Sr3PbO4 (Pm-3m) | HSE | formation energy -2.34 eV/atom
ZrMn2Pd9 (P4/mmm, no. 123) | OFR2 (remark: doubtful: it includes the strain energy of another functional's geometry) | formation energy -0.45 eV/atom
Hf2TaWS8 (P3m1) | rVV10 | formation energy -1.24 eV/atom
RuTi2NbN4 (R3m) | SevenNet-0 (machine-learned potential) | formation energy -0.97 eV/atom
BeAg2SnTe4 (P1, no. 1) | r²SCAN | formation energy -0.20 eV/atom
Pb3SnS4 (Pmn21, no. 31) | GGA-PBEsol | formation energy -0.53 eV/atom
TlInF6 (R-3, no. 148) | HSE | formation energy -2.25 eV/atom
PbTl2MoWO8 (R3m, no. 160) | GGA-PBEsol | formation energy -1.71 eV/atom